First-principles data

compound, space group, case, theory, remark, substitutional energy [eV]
trigonal Al4N2PAs, P3m1, "Si(As) defect, 1-in-4 replacement", rev-vdW-DF2, doubtful: it includes the strain energy of another functional's geometry, 1.0